First-principles data

At the DFT-r2SCAN level, La$_2$Mg$_3$N$_4$ (P-3m1) shows a ΔE$_f$ of -1.00 eV/atom.
According to r2SCAN+U, Sr$_2$FeNbO$_6$ (Cmmm) has a largest atom-resolved magnetic moment of 3.92 μ_B, a net magnetization of 0.00 T and an energy by which FM order is favored over the best competing order of -181 meV per magnetic atom.
At the r2SCAN+rVV10 level, Tl$_2$GeTe$_2$ (R-3m) shows a ρ of 7.87 g/cm3, a decomposition energy (negative if stable) of 88 meV per atom and a cohesive energy (E$_{coh}$) of 2.93 eV/atom.
According to DFT-r2SCAN, La$_2$Ni$_6$Be$_{11}$ (R-3m) has a ρ of 5.69 g/cm3, a decomposition energy (negative if stable) of 126 meV per atom, a cohesive energy (E$_{coh}$) of 4.29 eV/atom and a density of states at the Fermi energy of 0.50 per eV per atom.
At the r2SCAN+U level, CsMnO2 (I-42d) shows a ρ of 4.83 g/cm3 and a density of states at the Fermi energy of 0.32 per eV per atom.
According to DFT-r2SCAN, KGdPt$_3$Sn (R3m) has a magnetic moment of 1.22 μB per atom.
According to DFT-r2SCAN, LuHfTaO$_6$ (C2/c) has a magnetic moment of 0.00 μB per atom.
According to DFT-r2SCAN, Rb$_2$V$_2$F$_{11}$ (I4/mmm) (remark: the magnetic order is undecided) has a largest atom-resolved magnetic moment of 0.39 μ_B, a net magnetization of 0.04 T, a magnitude of the spin polarization at the Fermi level of 100 % and an energy by which FM order is favored over the best competing order of 1 meV per magnetic atom.